{"compound": "Y5AuSe4", "space_group": "I4/m", "method": "r2SCAN", "heat of formation [eV atom⁻¹]": -1.8}
{"compound": "Na3CrF6 (trisodium hexafluorochromate)", "space_group": "No. 14", "method": "r2SCAN+rVV10", "heat of formation [eV atom⁻¹]": -3.1}
{"compound": "C16 Zr2Fe", "method": "r2SCAN", "heat of formation [eV atom⁻¹]": 0.0}
{"compound": "langasite-type La3Ga5ZrO14", "method": "r2SCAN", "heat of formation [eV atom⁻¹]": -2.9}
{"compound": "defect chalcopyrite zinc selenogallate", "space_group": "No. 82", "method": "r2SCAN", "heat of formation [eV atom⁻¹]": -0.8}
{"compound": "SrHfO3 (strontium hafnium oxide)", "space_group": "No. 148", "method": "r2SCAN", "heat of formation [eV atom⁻¹]": -3.6, "experiment": "SrHfO3 (Pnma): formation enthalpy -426.26 kcal/mol (298 K)"}
{"compound": "Y7InMo8F48", "space_group": "No. 148", "method": "r2SCAN+U", "heat of formation [eV atom⁻¹]": -3.5}
{"compound": "BaPdTeO6", "space_group": "No. 149", "method": "r2SCAN", "heat of formation [eV atom⁻¹]": -1.5}
{"compound": "Sc2Ni2Hg", "space_group": "Cmmm", "method": "r2SCAN", "heat of formation [eV atom⁻¹]": -0.5}
{"compound": "MgAu2", "space_group": "No. 139", "method": "r2SCAN", "heat of formation [eV atom⁻¹]": -0.5}
{"compound": "Sr3Zn4Ge4", "space_group": "No. 71", "method": "r2SCAN+rVV10", "heat of formation [eV atom⁻¹]": -0.5}
{"compound": "Ba3ZnO4", "space_group": "No. 62", "method": "r2SCAN+rVV10", "heat of formation [eV atom⁻¹]": -2.5}